Simulation summary

crystal, case, theory, remark, result
amorphous SiO2 with 4.1×10¹⁴ OH/cm², "reaction [CO2]H* + RuO4 → [CO2]ORuO2(OH)* at a full inhibitor layer of HCOOH (bound by HCOOH + OH* → CHO2* + H2O; 4.1 per nm²), less one molecule per cell,, simulation cell cross-section 1.45 nm²", r2SCAN+rVV10, one patch of a glass that a learned potential made; the reference layer relaxed to a lower form; the slab has a lower form, d(H–O) of the reacting pair at the TS 1.25 Å; d(C–O) of the reacting pair at the TS 2.10 Å; d(C–H) of the reacting pair at the TS 1.31 Å
amorphous Al2O3 with 7.2×10¹⁴ OH/cm², "reaction O-H* + AlMe2(OiPr) → O-AlMe2* + iPrOH (AlMe2(OiPr) = isopropoxodimethylaluminium) at a full inhibitor layer of aniline (bound by aniline + OH* → C6H6N* + H2O; 4.5 per nm²), simulation cell cross-section 1.11 nm²", r2SCAN+rVV10, one patch of a glass that a learned potential made; the slab has a lower form, shorter active H-O distance in the transition state 0.98 Å; longer reacting H-O distance at the transition state 2.53 Å; shortest of the 3 reacting Al–O distances at the transition state 1.75 Å; longest of 3 reacting Al–O distances in the TS geometry 2.99 Å